SCAN+rVV10 predicts that a neutral N vacancy (next to 3 Al and 1 In) in In2AlN3 (space group P63mc) (48-atom cell, from the pure elements) (remark: doubtful: it includes the strain energy of another functional's geometry) has a ΔEf of 3.99 eV.
DFT (PBEsol) predicts that a neutral native O interstitial (O_i) in Ba1 Mo1 O6 Sb1 (space group No. 149) (27-atom host supercell, chemical potentials taken from the elemental phases) has a ΔEf of -0.62 eV.
r2SCAN+D3(BJ)-ATM predicts that the neutral S vacancy (Vac_S) (site 2 of 3) in Ba2 S4 V1 (space group No. 11) (28-atom host supercell, chemical potentials taken from the elemental phases) (remark: doubtful: it includes the strain energy of another functional's geometry) has a ΔEf of 3.70 eV.
r2SCAN+SOC predicts that the neutral Au vacancy (V_Au) (site 2 of 4) in Ag1 Au1 In1 (space group No. 156) (48-atom host supercell, chemical potentials taken from the elemental phases) (remark: doubtful: it includes the strain energy of another functional's geometry) has a ΔEf of 0.45 eV.
rVV10 gives a neutral Se antisite on the S site (Se_S) (next to 3 Zr) in Hf1 S4 Se2 Zr2 (space group No. 164) (36-atom host supercell, chemical potentials taken from the elemental phases) a ΔEf of 0.63 eV.
DFT (PBEsol) gives a neutral native Pd interstitial (Pd_i) in Al1 Ca2 Ge3 Pd4 (space group No. 115) (30-atom host supercell, chemical potentials taken from the elemental phases) a ΔEf of 0.84 eV.
DFT (PBEsol) predicts that the neutral O vacancy (V_O) (next to 1 Fe and 1 Ta) in Ba2 Fe1 O6 Ta1 (space group No. 123) (30-atom host supercell, chemical potentials taken from the elemental phases) (remark: not the ground state) has a ΔEf of 4.24 eV.
SCAN+rVV10 predicts that a neutral Ni interstitial in PdNiIn2Bi (space group P3m1) (30-atom cell, from the pure elements) (remark: doubtful: it includes the strain energy of another functional's geometry) has a ΔEf of 0.74 eV.
MACE-MPA-0 (machine-learned potential) predicts that a neutral Sb-on-In antisite (site 1 of 2) in Pd12In3Sb (space group P4/mmm) (32-atom cell, from the pure elements) has a ΔEf of -0.15 eV.
r2SCAN+SOC gives the neutral Ge vacancy (V_Ge) (4-fold site) in Ba2 Ge3 In1 Zn4 (space group No. 115) (30-atom host supercell, chemical potentials taken from the elemental phases) (remark: doubtful: it includes the strain energy of another functional's geometry) a ΔEf of 0.90 eV.
hybrid DFT (HSE06) predicts that a neutral native Bi interstitial (Bi_i) in Bi2 In6 Ni1 (space group No. 157) (27-atom host supercell, chemical potentials taken from the elemental phases) (remark: doubtful: it includes the strain energy of another functional's geometry) has a ΔEf of 0.46 eV.
PET-OMat-S (machine-learned potential) predicts that the neutral C vacancy (V_C) (site 2 of 3) in C5 Ge1 Si6 (space group No. 115) (48-atom host supercell, chemical potentials taken from the elemental phases) (remark: doubtful: a label or description may not fit the structure that was computed) has a ΔEf of 0.36 eV.
rVV10 predicts that the neutral F vacancy (Vac_F) (site 1 of 3) in B2 F8 V1 (space group No. 12) (33-atom host supercell, chemical potentials taken from the elemental phases) has a ΔEf of 6.04 eV.
DFT (r2SCAN) gives the neutral Hf vacancy (V_Hf) in Ge3 Hf3 Ta2 (space group No. 193) (32-atom host supercell, chemical potentials taken from the elemental phases) a ΔEf of 2.68 eV.
r2SCAN+D4 gives a neutral B interstitial in InB3N4 (space group P3m1) (32-atom cell, from the pure elements) a ΔEf of 0.62 eV.
DFT (r2SCAN) gives a neutral W-on-Al antisite (site 2 of 4) in WMoPtAl9 (space group P312) (36-atom cell, from the pure elements) a ΔEf of 1.05 eV.